With DFT (PBEsol), we obtain for Ga₂SrTbZn₂ (space group P3̄m1, no. 164) a density of 6.609 g/cc, an average distance from each atom to its closest neighbor of 2.781 Å, a lattice parameter along the a axis of 4.453 Å, a lattice constant c of 7.563 Å and a mean Tb-site bond distance (CN = 12) of 2.982 Å.
Calculations on CaHf₂O₆Pb (space group Imm2, no. 44) (under biaxial strain of +1% in the (100) plane) with SevenNet-0 (machine-learned potential) yield a cell volume per atom of 13.8 Å3/atom.
Calculations on nickel tungstate (space group P2/c, no. 13) (under biaxial strain of +0.75% in the (010) plane) with HSE06 hybrid DFT (remark: not the ground state) yield a lowest ω_opt(Γ) (< 0 if imaginary) of 93.52 cm^-1.
With DFT (PBEsol), we obtain for hexagonal cadmium selenide (uniaxial [11̄00] strain of +2%) a strain energy of 1.446 meV atom⁻¹ and a uniaxial stress σ (positive in tension) of 0.880 GPa.
Calculations on FrAu2CuSe2 (space group C2/m) (on the lattice of FrAu2CuS2) with HISS yield a calculated min. direct gap of 2.778 eV.
With rev-vdW-DF2, we obtain for B₃N₂P (space group R32, no. 155) a cell volume per atom of 12.5 Å3/atom.
With AK13, we obtain for SrFI (space group P4/nmm) (on the lattice of BaFI) a calculated min. direct gap of 6.312 eV.
Calculations on Cu10CoNi (space group I4/mmm) with PET-OMat-S (machine-learned potential) yield a K0 of 151 GPa.
Calculations on Al₆Fe₂HfOsTi₂ (space group Cm, no. 8) with DFT (PBEsol) yield an E_f of -0.40 eV atom⁻¹.
Calculations on CdF₆ScTl (space group P312, no. 149) with PET-MAD-S 1.6 (machine-learned potential) yield a K0 of 32 GPa.
With MACE-MPA-0 (machine-learned potential), we obtain for dreyerite (bismuth vanadate) (uniaxial [100] strain of +0.8%) a strain energy of 0.449 meV atom⁻¹ and a uniaxial stress σ (positive in tension) of 1.199 GPa.
With r2SCAN meta-GGA, we obtain for indium (space group I4/mmm, no. 139) (under biaxial strain of +1.5% in the (100) plane) (remark: doubtful) a strain energy of 3.149 meV atom⁻¹.
Calculations on calcium titanate (space group Imma, no. 74) with evGW0@r2SCAN yield a calculated band-gap energy of 4.32 eV. When CaTiO3 (perovskite) is measured, the band gap is 3.5 eV (approximate value).
With r2SCAN meta-GGA, we obtain for Mg₄S₂Se₃Zn (space group Imm2, no. 44) (under biaxial strain of +0.75% in the (001) plane) a static dielectric constant ε0 of 7.1.
With DD-RSH-CAM, we obtain for ScIn2AlN4 (space group Cmmm) (-3% uniaxial strain along [001], other dimensions held) a calculated band-gap energy of 2.36 eV.
Calculations on Sb₂ScTi₂Zr (space group I4mm, no. 107) with WC yield a density of states N(E) averaged over approximately EF ± 0.2 eV of 0.861 states/eV per atom.